Simulation summary

## Rh_2 on α-cristobalite SiO2(101) with 4.9 F/nm², lowest-lying isomer found, unreacted with the support
rev-vdW-DF2 results
remark: the same calculation in r2SCAN+rVV10 missed its lab check; rests on an intact structure that is metastable against reacting with the surface; the flat form isn't level
formation energy per metal atom (reference: bulk metal): 4.23 eV
binding energy per atom relative to free atoms (positive = bound): 1.88 eV

## low-density amorphous InGaZnO4 (4.75 g/cm³), O atom (bonded to 3 In; 3.56 Å from the defect) at interstitial H (charge +1; as a hydroxyl; nearest metals Zn at 2.4 Å, Zn at 2.4 Å, Ga at 2.7 Å, In at 2.9 Å and Zn at 3.4 Å)
HSE06 on r2SCAN geometries results
remark: such values missed their lab check; a learned potential made the glass
¹⁷O C_Q: 5.06 MHz

## the reaction MoCp2* + H* → Mo(Cp)* + CpH* on Mo(321)
RPBE//rev-vdW-DF2 results
remark: this method puts whole depositions too far uphill
energy change of the surface reaction, each species adsorbed on its own: 0.46 eV

## MoO(NH3)Cl4* decomposition to MoO(NH3)Cl3* + Cl* over Mo/N-terminated β-Mo2N(001)
r2SCAN+rVV10//rev-vdW-DF2 results
remark: the same calculation in rev-vdW-DF2 missed its lab check
Ea from the adsorbed reactant: 0.37 eV

## zinc monoxide, oxygen vacancy defect, net charge 0 e
DFT-r2SCAN results
remark: the vacancy's electrons may be shared out unevenly
average net Bader charge of 4 zinc atoms at a distance of 1.7 Å from the defect centre: 0.96 e
average net Bader charge of 6 oxygen atoms at a distance of 3.1 Å from the defect centre: -1.27 e
average net Bader charge of 6 oxygen atoms at a distance of 3.2 Å from the defect centre: -1.27 e
Zn Bader charge (one atom, 3.3 Å from the defect center): 1.26 e
average net Bader charge of 2 oxygen atoms at a distance of 5.2 Å from the defect centre: -1.27 e

## solution-phase reaction H3PO4 + SiF3(OH) → H2O + SiF3(OP(O)(OH)2) with water as the solvent, solutes in molecular (undissociated) form, 1 M in pure water, implicit solvation only
LC-ωPBE-D3(BJ)/SMD//B3LYP-D4 results
remark: checked against only a few measurements
ΔG_rxn at 25 °C: 23.0 kJ mol⁻¹

## reaction Ta(N(CH3)2)N* → Ta(N(CH3)2)* + N* on N-terminated ε-TaN(10-11)
RPBE//rev-vdW-DF2 results
remark: this method puts whole depositions too far uphill
energy change of the surface reaction, each species adsorbed on its own: 0.89 eV

## CH3CH2CH3(ads) → CH3CH2CH2(ads) + H(ads) on the Co(0001) surface
rev-vdW-DF2 results
remark: this method missed its lab check
Ea from the adsorbed reactant: 0.85 eV
apparent activation barrier, referenced to the gas-phase reactant: 0.51 eV